When one Ne atom in a-SiCN:H (21 at.% H, Si$_{46}$N$_{32}$C$_{26}$H$_{28}$) is calculated with r2SCAN+rVV10 (remark: not checked against measurements; the glass is a bond-switching model; in some cells the top is approximate, as no saddle converged), the 5-cell median of the bottleneck energy on the easiest permeation path through the glass, relative to the permeant in vacuum is 1.00 eV and the ZPE-corrected permeation barrier (highest point on the lowest-barrier path through the glass, relative to the free gas, median of 5 cells) is 1.03 eV.
When one N2 molecule in amorphous SiO2 of ordinary density, built by bond switching (at one cell's bottleneck, in a ring of 10 Si and 10 O atoms, centred 2.62 Å from the nearest atom of the undisturbed glass, closest contact N to O 2.61 Å) is calculated with PBE0-D3(BJ) on r2SCAN+rVV10 geometries (remark: the same calculation in r2SCAN+rVV10 missed its lab check on average over such films; the glass is a bond-switching model), the bottleneck energy of the easiest permeation path through the glass, relative to the permeant in vacuum is 0.31 eV and the bottleneck energy of the easiest diffusion path through the glass, relative to the most stable site is 0.61 eV.
When one CO2 molecule in hydrogenated amorphous silicon carbide (SiC:H) with 42% H (modelled as Si40C44H60) (at one cell's bottleneck, centred 1.55 Å from the nearest atom of the undisturbed glass, closest contact O to H 1.92 Å) is calculated with PBE0-D3(BJ) on r2SCAN+rVV10 geometries (remark: not checked against measurements; the glass is a bond-switching model; for the intact gas, which may also react with the glass), the bottleneck energy of the easiest permeation path through the glass, relative to the permeant in vacuum is 2.02 eV and the bottleneck energy of the easiest diffusion path through the glass, relative to the most stable site is 1.54 eV.
When one Xe atom in H-free amorphous silicon oxycarbide with 9 at.% C (Si$_{42}$C$_{10}$O$_{64}$ model) (closest guest–host pair Xe···O at 2.73 Å, in one cell's bottleneck, bounded by a ring of 9 Si plus 9 O and centred 2.46 Å from the nearest atom of the glass without the guest) is calculated with rev-vdW-DF2 on r2SCAN+rVV10 geometries (remark: not checked against measurements; the glass is a bond-switching model), the bottleneck energy of the easiest permeation path through the glass, relative to the permeant in vacuum is 1.68 eV and the bottleneck energy of the easiest diffusion path through the glass, relative to the most stable site is 2.04 eV.
We ran PBE0-D3(BJ) on r2SCAN+rVV10 geometries on one CO molecule in amorphous Si$_{28}$B$_{24}$N$_{54}$C$_8$H$_{10}$ cell representing SiBCN with 8 at.% H (at the bottleneck of one simulation cell, in a ring of 4 Si, 4 B, 2 C and 6 N atoms, centered 1.84 Å from the nearest atom of the unperturbed glass, shortest contact O–H 1.88 Å) (remark: not checked against measurements; the glass is a bond-switching model; for the intact gas, which may also react with the glass) and found that its bottleneck energy of the easiest permeation path through the glass, relative to the permeant in vacuum is 0.84 eV and its bottleneck energy of the easiest diffusion path through the glass, relative to the most stable site is 1.28 eV.
When one NH3 molecule in organosilicate glass (SiCOH) with two methyl groups to three Si (modelled as Si27C18O45H54) (at one cell's bottleneck, centred 2.18 Å from the nearest atom of the undisturbed glass, closest contact H to H 2.12 Å) is calculated with PBE0-D3(BJ) on r2SCAN+rVV10 geometries (remark: not checked against measurements; the glass is a bond-switching model), the bottleneck energy of the easiest permeation path through the glass, relative to the permeant in vacuum is -0.17 eV and the bottleneck energy of the easiest diffusion path through the glass, relative to the most stable site is 0.18 eV.
We ran r2SCAN on r2SCAN+rVV10 geometries on one CO2 molecule in P-doped silica glass (PSG, atomic P/Si = 1/8, Si$_{32}$P$_4$O$_{74}$ supercell) (closest guest–host pair C···O at 2.42 Å, in one cell's bottleneck, bounded by a ring of 12 Si plus 12 O and centred 2.03 Å from the nearest atom of the glass without the guest) (remark: not checked against measurements; the glass is a bond-switching model) and found that its bottleneck energy of the easiest permeation path through the glass, relative to the permeant in vacuum is 0.85 eV and its bottleneck energy of the easiest diffusion path through the glass, relative to the most stable site is 1.02 eV.
We ran PBE0-D3(BJ) on r2SCAN+rVV10 geometries on one Kr atom in amorphous SiO2 with one OH group to six Si (modelled as Si36O75H6) (remark: not checked against measurements; the glass is a bond-switching model) and found that its 5-cell median of the bottleneck energy on the easiest permeation path through the glass, relative to the permeant in vacuum is 1.42 eV and its overall diffusion barrier along the optimal minimum-energy path (MEP) through the glass, referenced to the lowest-energy site (5-cell median) is 1.77 eV.
When one NH3 molecule in borophosphosilicate glass with three B and two P to 14 Si (modelled as Si28B6P4O75) (at one cell's bottleneck, in a ring of 8 Si, 1 B, 2 P and 11 O atoms, centred 2.25 Å from the nearest atom of the undisturbed glass, closest contact H to O 2.10 Å) is calculated with rev-vdW-DF2 on r2SCAN+rVV10 geometries (remark: not checked against measurements; the glass is a bond-switching model; the barrier is only a lower bound for its path; a lower path may be missing), the bottleneck energy of the easiest permeation path through the glass, relative to the permeant in vacuum is 0.21 eV and the bottleneck energy of the easiest diffusion path through the glass, relative to the most stable site is 1.57 eV.
We ran rev-vdW-DF2 on r2SCAN+rVV10 geometries on one H2O molecule in OSG (SiCOH) with one methyl group per three Si atoms (modeled as Si$_{30}$C$_{10}$O$_{55}$H$_{30}$) (closest guest–host pair H···O at 1.86 Å, in one cell's bottleneck, bounded by a ring of 10 Si plus 10 O and centred 2.58 Å from the nearest atom of the glass without the guest) (remark: not checked against measurements; the glass is a bond-switching model) and found that its bottleneck energy of the easiest permeation path through the glass, relative to the permeant in vacuum is 0.07 eV and its bottleneck energy of the easiest diffusion path through the glass, relative to the most stable site is 0.57 eV.
When one H2 molecule in a-SiCN:H (39 at.% H, Si$_{36}$N$_{22}$C$_{28}$H$_{54}$) (one simulation cell's bottleneck, Si12C5N7 ring, centered 1.75 Å from the closest atom of the pristine glass, closest contact H···H = 1.87 Å) is calculated with PBE0-D3(BJ) on r2SCAN+rVV10 geometries (remark: not checked against measurements; the glass is a bond-switching model), the bottleneck energy of the easiest permeation path through the glass, relative to the permeant in vacuum is 0.55 eV and the bottleneck energy of the easiest diffusion path through the glass, relative to the most stable site is 0.71 eV.
When one H2O molecule in CH$_2$-bridged OSG (SiCOH) with CH$_2$ at 25% of the bridging sites (modeled as Si$_{32}$C$_{16}$O$_{48}$H$_{32}$) (closest guest–host pair H···O at 1.78 Å, in one cell's bottleneck, bounded by a ring of 7 Si plus 7 O and centred 2.32 Å from the nearest atom of the glass without the guest) is calculated with rev-vdW-DF2 on r2SCAN+rVV10 geometries (remark: not checked against measurements; the glass is a bond-switching model), the bottleneck energy of the easiest permeation path through the glass, relative to the permeant in vacuum is -0.02 eV and the bottleneck energy of the easiest diffusion path through the glass, relative to the most stable site is 0.54 eV.
We ran r2SCAN+rVV10 on one CO molecule in amorphous Si$_{40}$O$_{40}$N$_{18}$C$_{10}$H$_{14}$ cell representing SiOCN with 11 at.% H (at one cell's bottleneck, in a ring of 8 Si, 1 C, 2 N and 5 O atoms, centred 2.18 Å from the nearest atom of the undisturbed glass, closest contact C to H 2.36 Å) (remark: not checked against measurements; the glass is a bond-switching model; for the intact gas, which may also react with the glass) and found that its bottleneck energy of the easiest permeation path through the glass, relative to the permeant in vacuum is 0.21 eV, its bottleneck energy of the easiest diffusion path through the glass, relative to the most stable site is 0.53 eV and its ZPVE contribution to the permeation energy barrier is 0.05 eV.
We ran r2SCAN on r2SCAN+rVV10 geometries on one triplet O2 molecule in SiN:H (amorphous, H content 20 at.%, model Si$_{44}$N$_{62}$H$_{26}$) (in a ring of 8 Si and 8 N atoms at the bottleneck of a single cell, with a closest contact of 1.90 Å (O–H), centered 1.37 Å from the nearest atom in the unperturbed amorphous structure) (remark: not checked against measurements; the glass is a bond-switching model; the search can miss sites where the gas takes an electron or reacts; for the intact gas, which may also react with the glass) and found that its bottleneck energy of the easiest permeation path through the glass, relative to the permeant in vacuum is 1.82 eV and its bottleneck energy of the easiest diffusion path through the glass, relative to the most stable site is 1.61 eV.
We ran rev-vdW-DF2 on r2SCAN+rVV10 geometries on one NH3 molecule in hydrogenated amorphous carbon (a-C:H) with 36% H (modelled as C96H54) (at one cell's bottleneck, in a ring of 21 C atoms, centred 1.25 Å from the nearest atom of the undisturbed glass, closest contact H to H 1.65 Å) (remark: not checked against measurements; the glass is a bond-switching model; for the intact gas, which may also react with the glass) and found that its bottleneck energy of the easiest permeation path through the glass, relative to the permeant in vacuum is 1.42 eV and its bottleneck energy of the easiest diffusion path through the glass, relative to the most stable site is 1.97 eV.
When one Kr atom in amorphous Si4O5N2 is calculated with PBE0-D3(BJ) on r2SCAN+rVV10 geometries (remark: not checked against measurements; a learned potential made the glass), the 5-cell median of the bottleneck energy on the easiest permeation path through the glass, relative to the permeant in vacuum is 3.05 eV and the overall diffusion barrier along the optimal minimum-energy path (MEP) through the glass, referenced to the lowest-energy site (5-cell median) is 3.28 eV.